Formula  System  Functional  Remark  Result
Si(111) terminated with one F per outermost Si atom  etch step (*Si)2SiF2 + F(g) → (*Si)SiF3 + *Si• (F• breaking the Si-Si back bond; once the site has reacted with 1 F2), in-plane supercell area: 1.15 nm2  r2SCAN+rVV10  this method missed its lab check on barriers; an adsorbed atom starts beneath the surface; no saddle was found; semilocal DFT tends to lower or remove radicals' barriers; the path was followed in a higher electronic state  activation barrier (from the start of the path) 0.00 eV
α-cristobalite SiO2(101) with 4.9 single silanols per nm²  reaction O-GaMe2* + H2O + H2O → O-GaMe(OH)* + CH4 + H2O (co-reactant's ligand exchange; following O-H* + GaMe3 → O-GaMe2* + CH4; the grafted Ga is bonded to one O and one OH of the surface), 1.63 nm² cell  ωB97M-V//r2SCAN+rVV10 with a CCSD(T) cluster correction  r2SCAN+rVV10 missed its lab check on barriers  activation barrier (from the adsorbed state) 1.41 eV; transition-state energy (relative to the separated reactants) -0.02 eV; reverse barrier (from the adsorbed products) 2.07 eV
Si(001)-(2×1):H surface, apart from the reacting sites  reaction GeH3* + H* → GeH2* + H2(g) (elimination from an adsorbed fragment; the group's H leaves with the other site's H) at neighbouring atoms of two dimers in one row (Ge-GeH3 and Ge-H), 2.36 nm² simulation cell  HSE06-D3(BJ)//r2SCAN+rVV10  not checked against measurements  activation barrier 2.21 eV; reverse barrier (from an intermediate) 1.35 eV
non-crystalline Al2O3 with 7.2 surface OH groups per square nanometer  reaction PhPO3H2 → C6H6O3P* + H* (by O-H scission; PhPO3H2 = phenylphosphonic acid), 1.11 nm² periodic slab model  optB88-vdW//r2SCAN+rVV10  r2SCAN+rVV10 missed its lab check on barriers; a lower path may exist; includes a surface proton's move; one patch of a glass that a learned potential made; other bonds change too; the slab has a lower form  activation barrier (from the adsorbed state) 0.85 eV
Ge(001)-(2×1):Cl surface, apart from the reacting sites  reaction GaCl3(g) → GaCl2* + Cl* (dissociative adsorption) at the two atoms of one dimer (bare Ge and bare Ge), 2.56 nm² simulation cell  r2SCAN+rVV10  this method missed its lab check on barriers; a higher saddle may lie on the way; a lower path may exist; the saddle covers only a later part of the step  activation barrier (from the start of the path) 0.04 eV; transition-state energy (relative to the separated reactants) -1.65 eV; reverse barrier 0.09 eV
amorphous Si3N4 with surface densities of 4.3 NH2 and 4.3 NH per nm²  reaction SiMe2Cl2 → SiC2H6Cl* + Cl* (SiMe2Cl2 = dichlorodimethylsilane), 1.16 nm² periodic slab model  rev-vdW-DF2//r2SCAN+rVV10  r2SCAN+rVV10 missed its lab check on barriers; its edge-sharing tetrahedra may be unusually reactive; one patch of a glass that a learned potential made; the slab has a lower form  activation barrier (from the adsorbed state) 0.76 eV; transition-state energy (relative to the separated reactants) 0.24 eV
non-crystalline TiO2 with 4.1 surface OH groups per square nanometer  reaction O-H* + Ru(dmbd)(CO)3 → O-Ru(CO)3(dmbd·H)* (Ru(dmbd)(CO)3 = tricarbonyl(2,3-dimethylbutadiene)ruthenium), 1.46 nm² periodic slab model  r2SCAN+rVV10  this method missed its lab check on barriers; a lower path may exist; one patch of a glass that a learned potential made  activation barrier (from the adsorbed state) 0.87 eV; transition-state energy (relative to the separated reactants) -0.14 eV
bare Pt(111)  reaction Ru(dmbd)(CO)3 → Ru(dmbd)(CO)2* + CO* (dissociative adsorption; dmbd = 2,3-dimethylbutadiene), 1.07 nm² cell  r2SCAN+rVV10  this method missed its lab check on barriers; its electronic state is in doubt  activation barrier (from the adsorbed state) 0.09 eV; transition-state energy (relative to the separated reactants) -3.00 eV; reverse barrier 0.74 eV